{"formula": "TaRu5Si4", "sg": "P4/mmm", "case": "+1.5% biaxial strain in the (110) plane", "xc": "optB88-vdW", "remark": "doubtful", "energy relative to the unstrained cell [meV/atom]": 5.637}